First-principles data

Formula & Symmetry & Method & Remark & Net magnetic moment [μB per atom] \\
\hline
Cu3Co3Te2O12 & R-3 & r²SCAN+U & the magnetic order is undecided & 0.30 \\
Mg₂V₂O₇ (magnesium pyrovanadate) & C2/c & r²SCAN+rVV10 & - & 0.00 \\
Sr₂₄CrW₇O₄₈ & P1̄ & r²SCANh & - & 0.00 \\
Cs₃Mo₁₅Te₁₇ & P6₃/m & r²SCAN+rVV10 & - & 0.00 \\
CaNi₂Cu₃ & Cmmm & r2SCAN meta-GGA & - & 0.00 \\
Au3Al(NO2)4(NO3)16 & P-1 & HSE06+D3 & - & 0.00 \\
LaSbO₄ (lanthanum orthoantimonate) & P2₁/c & r2SCAN meta-GGA & - & 0.00 \\
Sc₅SbSe₅ & C2/m & r²SCAN+rVV10 & - & 0.00 \\